TaSi$_3$C$_4$ (R3m) by PET-OMAD-S (machine-learned potential) (remark: doubtful: the cell is unstable against strain in DFT) -> elastic modulus C$_{44}$ 55.35 GPa, polycrystalline Poisson's ratio ν (Hill average) 0.289, longitudinal sound velocity v$_l$ (polycrystalline) 7.704 km s⁻¹, v$_t$ (polycrystal) 4.193 km s⁻¹, Debye temperature from elastic constants 621.0 K
CaPbSO6 (P312) by r2SCAN (remark: doubtful) -> hole effective mass m$_h$* harmonically averaged over directions 4.779 mₑ
In3Ga2As4P (Cm) by r2SCAN -> CBM effective mass 0.03 mₑ
TlCr$_2$ (I4/mmm) by PET-OMat-S (machine-learned potential) (remark: without LO-TO splitting) -> highest-frequency Γ mode without LO–TO splitting 234 cm⁻¹